intermetallic Sc4IrCu2In in R-3m by r2SCAN meta-GGA → Sc–Ir nearest-neighbor distance 2.67 Å, Sc–Cu nearest-neighbor distance 2.77 Å, Sc–In nearest-neighbor distance 2.95 Å
intermetallic V4Mo3Fe in P4/mmm by r2SCAN meta-GGA → V–Fe nearest-neighbor distance 2.59 Å, V–Mo nearest-neighbor distance 2.62 Å
K2HgSnI4 in C2/m by r2SCAN+rVV10 → Sn–I nearest-neighbor distance 3.14 Å, K–I nearest-neighbor distance 3.46 Å, K–Hg nearest-neighbor distance 3.74 Å
PrNi5 in P6/mmm by r2SCAN meta-GGA → shortest Ni–Ni bond length 2.43 Å, Pr–Ni nearest-neighbor distance 2.85 Å